{"compound": "intermetallic Ti5Co4Al", "space_group": "P4/mmm, #123", "method": "EAM (force field)", "remark": "doubtful: it relaxed to a cell whose proportions differ from the given one's by over 8%", "C44 [GPa]": 70.73, "Poisson's ratio from the Hill-averaged bulk and shear moduli": 0.352, "v_L (polycrystal) [km/s]": 5.506, "transverse elastic wave velocity in the polycrystal [km/s]": 2.627, "elastic Debye temperature θ_D [K]": 358.3}
{"compound": "iron gold palladium antimonide (FeAu4PdSb)", "space_group": "P4/mmm, #123", "method": "MACE-MPA-0 (machine-learned potential)", "remark": "not the ground state", "C44 [GPa]": 29.08, "highest Γ-point phonon frequency of the simulation cell [cm^-1]": 167.1, "Poisson's ratio from the Hill-averaged bulk and shear moduli": 0.386, "v_L (polycrystal) [km/s]": 3.123, "transverse elastic wave velocity in the polycrystal [km/s]": 1.346, "elastic Debye temperature θ_D [K]": 169.1}
{"compound": "lanthanum palladium arsenide (LaPdAs)", "space_group": "I41md, #109", "method": "DFT-PBEsol", "C44 [GPa]": 32.28, "Poisson's ratio from the Hill-averaged bulk and shear moduli": 0.344, "v_L (polycrystal) [km/s]": 4.374, "transverse elastic wave velocity in the polycrystal [km/s]": 2.134, "elastic Debye temperature θ_D [K]": 254.6}
{"compound": "intermetallic RuAl5", "space_group": "P-3m1, #164", "method": "MACE-MPA-0 (machine-learned potential)", "C44 [GPa]": 32.73, "Poisson's ratio from the Hill-averaged bulk and shear moduli": 0.308, "v_L (polycrystal) [km/s]": 5.903, "transverse elastic wave velocity in the polycrystal [km/s]": 3.110, "elastic Debye temperature θ_D [K]": 413.8}
{"compound": "ordered Sr0.8Ca0.2Te", "space_group": "R-3m, #166", "method": "SevenNet-l3i5 (machine-learned potential)", "C44 [GPa]": 20.71, "Poisson's ratio from the Hill-averaged bulk and shear moduli": 0.293, "v_L (polycrystal) [km/s]": 3.410, "transverse elastic wave velocity in the polycrystal [km/s]": 1.846, "elastic Debye temperature θ_D [K]": 184.3}
{"compound": "intermetallic W2CoPt2Ni", "space_group": "P4mm, #99", "method": "MACE-MPA-0 (machine-learned potential)", "C44 [GPa]": 155.7, "Poisson's ratio from the Hill-averaged bulk and shear moduli": 0.312, "v_L (polycrystal) [km/s]": 5.054, "transverse elastic wave velocity in the polycrystal [km/s]": 2.642, "elastic Debye temperature θ_D [K]": 363.7}
{"compound": "Ag3CuF8", "space_group": "R-3m", "method": "PET-MAD-S 1.6 (machine-learned potential)", "C44 [GPa]": 25.58, "Poisson's ratio from the Hill-averaged bulk and shear moduli": 0.364, "v_L (polycrystal) [km/s]": 4.841, "transverse elastic wave velocity in the polycrystal [km/s]": 2.239, "elastic Debye temperature θ_D [K]": 322.4}
{"compound": "chromium zinc nitride (Cr2ZnN)", "space_group": "P63/mmc, #194", "method": "PET-OMat-S (machine-learned potential)", "remark": "doubtful: it relaxed to a cell whose proportions differ from the given one's by over 8%", "C44 [GPa]": 86.77, "Poisson's ratio from the Hill-averaged bulk and shear moduli": 0.252, "v_L (polycrystal) [km/s]": 5.843, "transverse elastic wave velocity in the polycrystal [km/s]": 3.363, "elastic Debye temperature θ_D [K]": 496.9}
{"compound": "manganese iridium nitride (Mn2IrN)", "space_group": "P-6m2, #187", "method": "SevenNet-0 (machine-learned potential)", "C44 [GPa]": 20.92, "Poisson's ratio from the Hill-averaged bulk and shear moduli": 0.447, "v_L (polycrystal) [km/s]": 5.476, "transverse elastic wave velocity in the polycrystal [km/s]": 1.692, "elastic Debye temperature θ_D [K]": 255.3}
{"compound": "Mg5ZnSSe5", "space_group": "R3", "method": "PET-OMAD-S (machine-learned potential)", "C44 [GPa]": 14.24, "Poisson's ratio from the Hill-averaged bulk and shear moduli": 0.364, "v_L (polycrystal) [km/s]": 4.542, "transverse elastic wave velocity in the polycrystal [km/s]": 2.101, "elastic Debye temperature θ_D [K]": 241.3}
{"compound": "intermetallic CoCu6", "space_group": "R-3, #148", "method": "EAM (force field)", "C44 [GPa]": 44.74, "Poisson's ratio from the Hill-averaged bulk and shear moduli": 0.327, "v_L (polycrystal) [km/s]": 4.774, "transverse elastic wave velocity in the polycrystal [km/s]": 2.420, "elastic Debye temperature θ_D [K]": 355.4}
{"compound": "GeGaBiSe", "space_group": "P3m1, #156", "method": "rev-vdW-DF2", "C44 [GPa]": 16.77, "Poisson's ratio from the Hill-averaged bulk and shear moduli": 0.269}
{"compound": "tetragonal TlInTe2", "space_group": "I4/mcm", "lab value": "Debye temperature 148 K (TlSe type)", "method": "PET-OMAD-S (machine-learned potential)", "C44 [GPa]": 13.46, "Poisson's ratio from the Hill-averaged bulk and shear moduli": 0.269, "v_L (polycrystal) [km/s]": 2.327, "transverse elastic wave velocity in the polycrystal [km/s]": 1.307, "elastic Debye temperature θ_D [K]": 137.1}
{"compound": "intermetallic MnFe4Co15", "space_group": "P4/mmm, #123", "method": "MEAM (force field)", "C44 [GPa]": 112.7, "Poisson's ratio from the Hill-averaged bulk and shear moduli": 0.327, "v_L (polycrystal) [km/s]": 6.081, "transverse elastic wave velocity in the polycrystal [km/s]": 3.086, "elastic Debye temperature θ_D [K]": 458.9}
{"compound": "thallium gold selenide (TlAuSe)", "space_group": "P4/nmm, #129", "method": "optB88-vdW", "remark": "doubtful: it relaxed to a cell whose proportions differ from the given one's by over 8%", "C44 [GPa]": 1.04, "Poisson's ratio from the Hill-averaged bulk and shear moduli": 0.439}
{"compound": "niobium oxide arsenate (NbAsO5)", "space_group": "P4/nmm, #129", "method": "PET-MAD-S 1.6 (machine-learned potential)", "C44 [GPa]": 44.84, "Poisson's ratio from the Hill-averaged bulk and shear moduli": 0.262, "v_L (polycrystal) [km/s]": 6.082, "transverse elastic wave velocity in the polycrystal [km/s]": 3.455, "elastic Debye temperature θ_D [K]": 485.8}
{"compound": "intermetallic Pd3Al", "space_group": "Pm-3m, #221", "method": "DFT-PBEsol", "C44 [GPa]": 96.58, "Poisson's ratio from the Hill-averaged bulk and shear moduli": 0.351, "v_L (polycrystal) [km/s]": 5.238, "transverse elastic wave velocity in the polycrystal [km/s]": 2.511, "elastic Debye temperature θ_D [K]": 346.8}
{"compound": "AuAlS2", "space_group": "P42/m", "method": "PET-OMat-S (machine-learned potential)", "C44 [GPa]": 6.64, "Poisson's ratio from the Hill-averaged bulk and shear moduli": 0.150, "v_L (polycrystal) [km/s]": 1.964, "transverse elastic wave velocity in the polycrystal [km/s]": 1.260, "elastic Debye temperature θ_D [K]": 133.6}
{"compound": "intermetallic MnFe4Co2Ni", "space_group": "I4/mmm, #139", "method": "MACE-MPA-0 (machine-learned potential)", "C44 [GPa]": 136.3, "Poisson's ratio from the Hill-averaged bulk and shear moduli": 0.318, "v_L (polycrystal) [km/s]": 5.634, "transverse elastic wave velocity in the polycrystal [km/s]": 2.909, "elastic Debye temperature θ_D [K]": 429.5}
{"compound": "LaH2Br", "space_group": "R-3m, #166", "method": "PET-OMAD-S+D3(BJ) (machine-learned potential)", "C44 [GPa]": 13.04, "Poisson's ratio from the Hill-averaged bulk and shear moduli": 0.296}
{"compound": "In2ZnGeO6", "space_group": "R3, #146", "method": "SevenNet-l3i5+D3(BJ) (machine-learned potential)", "C44 [GPa]": 44.38, "Poisson's ratio from the Hill-averaged bulk and shear moduli": 0.325, "v_L (polycrystal) [km/s]": 5.644, "transverse elastic wave velocity in the polycrystal [km/s]": 2.876, "elastic Debye temperature θ_D [K]": 425.4}
{"compound": "lithium beryllium phosphide (LiBeP)", "space_group": "P63/mmc, #194", "method": "MACE-MPA-0 (machine-learned potential)", "C44 [GPa]": 23.63, "Poisson's ratio from the Hill-averaged bulk and shear moduli": 0.242, "v_L (polycrystal) [km/s]": 8.204, "transverse elastic wave velocity in the polycrystal [km/s]": 4.787, "elastic Debye temperature θ_D [K]": 646.6}
{"compound": "iridium gallium germanide (Ir3GaGe2)", "space_group": "P6/mmm, #191", "method": "MACE-MPA-0 (machine-learned potential)", "C44 [GPa]": 48.19, "Poisson's ratio from the Hill-averaged bulk and shear moduli": 0.330, "v_L (polycrystal) [km/s]": 4.713, "transverse elastic wave velocity in the polycrystal [km/s]": 2.376, "elastic Debye temperature θ_D [K]": 307.8}
{"compound": "CsCl-type AlPd", "system": "fixed PdGa cell", "method": "DFT-r2SCAN", "C44 [GPa]": 82.55, "Poisson's ratio from the Hill-averaged bulk and shear moduli": 0.342, "v_L (polycrystal) [km/s]": 5.415, "transverse elastic wave velocity in the polycrystal [km/s]": 2.655, "elastic Debye temperature θ_D [K]": 363.4}
{"compound": "intermetallic TiFeNi2", "space_group": "I4/mmm, #139", "system": "fixed TiFePt2 cell", "method": "PET-OMat-S (machine-learned potential)", "C44 [GPa]": 50.68, "Poisson's ratio from the Hill-averaged bulk and shear moduli": 0.284, "v_L (polycrystal) [km/s]": 4.279, "transverse elastic wave velocity in the polycrystal [km/s]": 2.350, "elastic Debye temperature θ_D [K]": 319.9}
{"compound": "lutetium copper oxide (Lu2CuO4)", "space_group": "I4/mmm, #139", "method": "MACE-MPA-0 (machine-learned potential)", "C44 [GPa]": 16.82, "Poisson's ratio from the Hill-averaged bulk and shear moduli": 0.346}
{"compound": "cobalt germanide (CoGe4)", "space_group": "P3121, #152", "system": "fixed RuGe4 cell", "method": "SevenNet-0 (machine-learned potential)", "C44 [GPa]": 19.59, "Poisson's ratio from the Hill-averaged bulk and shear moduli": 0.346, "v_L (polycrystal) [km/s]": 3.357, "transverse elastic wave velocity in the polycrystal [km/s]": 1.630, "elastic Debye temperature θ_D [K]": 209.1}
{"compound": "lithium ruthenium selenide (LiRuSe3)", "space_group": "R-3, #148", "method": "SevenNet-l3i5 (machine-learned potential)", "C44 [GPa]": 6.69, "Poisson's ratio from the Hill-averaged bulk and shear moduli": 0.398, "v_L (polycrystal) [km/s]": 3.529, "transverse elastic wave velocity in the polycrystal [km/s]": 1.450, "elastic Debye temperature θ_D [K]": 180.4}
{"compound": "iron cobalt silicide (FeCo4Si2)", "space_group": "R-3m, #166", "method": "PET-OMat-S (machine-learned potential)", "C44 [GPa]": 70.03, "Poisson's ratio from the Hill-averaged bulk and shear moduli": 0.310, "v_L (polycrystal) [km/s]": 6.598, "transverse elastic wave velocity in the polycrystal [km/s]": 3.461, "elastic Debye temperature θ_D [K]": 509.1}
{"compound": "hafnium tantalum germanide (HfTaGe)", "space_group": "I4/mmm, #139", "method": "MACE-MPA-0 (machine-learned potential)", "C44 [GPa]": 82.67, "Poisson's ratio from the Hill-averaged bulk and shear moduli": 0.335}
{"compound": "diyttrium carbide (Y2C)", "space_group": "R-3m, #166", "method": "CHGNet 0.3.0 (machine-learned potential)", "C44 [GPa]": 2.44, "Poisson's ratio from the Hill-averaged bulk and shear moduli": 0.380, "v_L (polycrystal) [km/s]": 3.458, "transverse elastic wave velocity in the polycrystal [km/s]": 1.519, "elastic Debye temperature θ_D [K]": 177.8}
{"compound": "BaMoSe3", "space_group": "P63/mmc", "method": "PET-OMat-S (machine-learned potential)", "C44 [GPa]": 4.23, "Poisson's ratio from the Hill-averaged bulk and shear moduli": 0.385}